DFT results

* wurtzite GaN (P63mc), P on N's site next to P on N's site, charge +1, spin 1/2, about Cs symmetry, nucleus: Ga with 3 N at 1.92 to 1.93 Å and 1 P at 2.23 Å, 2.23 Å from the atom with the most spin, mean of 2 alike: r2SCAN on HSE06 geometries (remark: this charge is never the stable one) CQ(⁶⁹Ga) 8.60 MHz, N↑ − N↓ in the atom's Voronoi cell 0.000 electrons
* beta-Ga2O3 (C2/m, #12), Sr on the Ga site, charge 0, spin 1/2, on the Ga site with 6 O at a mean 2.00 Å, about C1 symmetry, nucleus: Ga with 6 O at 1.93 to 2.06 Å, 4.1 Å from the atom with the most spin: PBEsol on HSE06 geometries (remark: a lower, rearranged state exists) CQ(⁶⁹Ga) 16.9 MHz, N↑ − N↓ in the atom's Voronoi cell 0.002 electrons